Relaxed structures from a DFT study of Hf at the coincidence interface of Cu(111) with Al-terminated α-Al2O3(0001)

They can include metastable forms and reference structures, such as a clean host or a free molecule. Learned potentials proposed many of the starting structures, and made any amorphous part.

A slab (Al32Cu94HfO48), relaxed in r2SCAN with the first 29 atoms held:
175
Lattice="8.8491 2.1896 0 -6.3208 6.5688 0 0 0 36.88" pbc="T T F"
O 0.33 1.472 13.375
O -2.054 2.278 13.415
O 4.767 2.576 13.393
O 2.378 3.343 13.393
O -0.175 3.919 13.4
O -2.837 4.761 13.4
O 4.237 5.027 13.393
O -5.208 5.547 13.375
O 1.584 5.838 13.415
O -0.777 6.645 13.4
O -3.318 7.209 13.415
O 1.09 8.306 13.375
Al 1.89 1.812 13.943
Al 6.336 2.918 13.943
Al -1.263 5.108 13.944
Al 3.155 6.215 13.943
Cu -2.489 2.88 16.008
Cu 0.013 2.957 16.011
Cu -3.764 5.079 16.011
Cu 1.28 5.161 16.008
Cu -2.579 7.284 16.008
Cu -0.038 7.289 16.011
Cu 1.235 0.764 16.216
Cu 2.517 2.939 16.158
Cu 5.047 2.898 16.158
Cu 7.571 2.875 16.216
Cu 3.818 5.109 16.158
Cu 2.575 7.307 16.216
Cu -1.263 5.108 16.338
Al -3.159 3.283 6.499
Al 1.266 4.379 6.5
Al -6.319 6.568 6.5
Al -1.895 7.663 6.499
O -1.109 1.205 6.765
O 3.316 2.299 6.766
O 0.777 2.815 6.766
O -1.56 3.643 6.767
O 5.201 3.91 6.766
O -4.268 4.488 6.766
O 2.864 4.737 6.766
O 0.155 5.583 6.767
O -2.383 6.099 6.767
O -4.72 6.927 6.765
O 2.041 7.194 6.765
O -0.297 8.021 6.766
Al 1.898 1.824 7.717
Al 6.322 2.919 7.717
Al -1.263 5.108 7.72
Al 3.162 6.203 7.717
Al -0.631 2.554 7.954
Al 3.794 3.649 7.954
Al -3.791 5.838 7.954
Al 0.633 6.933 7.954
O 2.886 0.793 8.974
O 0.511 1.485 8.971
O 7.309 1.888 8.972
O 4.935 2.58 8.975
O 2.298 3.195 8.974
O -0.277 4.077 8.976
O 6.721 4.29 8.974
O -2.649 4.77 8.976
O 4.149 5.171 8.975
O 1.775 5.863 8.974
O -0.863 6.478 8.976
O 3.561 7.573 8.972
Al -3.159 3.284 9.878
Al 1.265 4.378 9.878
Al -6.319 6.568 9.873
Al -1.894 7.663 9.879
Al 1.899 1.825 10.303
Al 6.32 2.919 10.303
Al -1.263 5.108 10.305
Al 3.162 6.201 10.303
O -0.982 1.035 11.194
O 3.445 2.126 11.204
O 0.86 3.013 11.196
O -1.775 3.619 11.205
O 5.287 4.108 11.204
O -4.139 4.317 11.196
O 2.65 4.712 11.203
O 0.284 5.409 11.204
O -2.297 6.297 11.204
O -4.931 6.902 11.194
O 2.124 7.388 11.194
O -0.51 7.995 11.196
Al -0.633 2.554 12.204
Al 3.794 3.649 12.213
Al -3.79 5.84 12.204
Al 0.634 6.931 12.204
Al -6.319 6.568 12.437
Al 4.433 1.099 12.451
Al 1.266 4.37 12.451
Al 5.683 5.476 12.451
Cu -1.25 2.211 18.145
Cu -3.776 6.538 18.14
Cu 1.237 6.563 18.142
Cu 1.247 2.203 18.182
Cu 3.777 2.178 18.159
Cu 6.316 2.163 18.186
Cu -2.557 4.338 18.185
Cu 0.047 4.368 18.184
Cu 2.532 4.392 18.157
Cu 5.072 4.362 18.159
Cu -1.28 6.609 18.184
Cu 3.817 6.57 18.184
Cu 2.529 8.754 18.235
Cu 2.519 1.438 20.21
Cu -0.002 1.456 20.248
Cu 5.049 1.46 20.244
Cu -1.26 3.642 20.224
Cu 1.277 3.639 20.239
Cu 3.793 3.636 20.218
Cu 6.33 3.636 20.223
Cu -5.049 5.824 20.244
Cu -2.526 5.823 20.222
Cu -0.005 5.831 20.222
Cu 2.525 5.836 20.214
Cu 5.052 5.813 20.239
Cu 1.258 8.012 20.249
Cu 1.257 0.711 22.305
Cu -2.524 2.902 22.296
Cu -0.003 2.912 22.297
Cu 2.528 2.897 22.285
Cu 5.055 2.907 22.3
Cu 7.584 2.904 22.313
Cu -3.788 5.085 22.289
Cu -1.265 5.096 22.294
Cu 1.262 5.102 22.285
Cu 3.788 5.089 22.288
Cu -2.541 7.282 22.283
Cu -0.009 7.285 22.301
Cu 2.527 7.283 22.302
Cu 1.252 2.163 24.35
Cu 2.522 4.354 24.337
Cu 3.798 6.545 24.348
Cu -1.262 2.174 24.378
Cu 3.784 2.167 24.354
Cu 6.316 2.169 24.38
Cu -2.519 4.36 24.363
Cu -0.005 4.368 24.354
Cu 5.059 4.358 24.356
Cu -3.804 6.53 24.354
Cu -1.292 6.561 24.352
Cu 1.255 6.563 24.36
Cu 2.519 8.734 24.392
Cu 2.513 1.407 26.383
Cu 5.037 1.44 26.439
Cu 1.25 3.613 26.382
Cu 3.794 3.623 26.397
Cu 6.331 3.628 26.44
Cu -5.07 5.782 26.438
Cu -2.548 5.811 26.445
Cu -0.042 5.845 26.373
Cu 2.524 5.819 26.37
Cu 5.074 5.811 26.398
Cu -0.007 1.441 26.454
Cu -1.246 3.631 26.455
Cu 1.253 8.008 26.483
Cu 1.197 5.129 28.343
Cu 1.237 0.626 28.444
Cu 2.513 2.864 28.387
Cu 3.791 5.121 28.418
Cu -2.5 2.911 28.488
Cu 5.111 2.87 28.474
Cu -3.792 5.054 28.514
Cu -1.274 5.1 28.496
Cu -2.555 7.248 28.515
Cu -0.024 7.272 28.532
Cu 0.005 2.92 28.604
Cu 7.608 2.905 28.556
Cu 2.502 7.235 28.562
Cu 1.419 1.99 30.406
Cu 3.82 2.273 30.45
Cu 4.986 4.377 30.388
Hf 2.341 4.443 30.456
